DFT results

[GGA-PBE] In4AlP4Bi (Cm): formation enthalpy = -0.19 eV atom⁻¹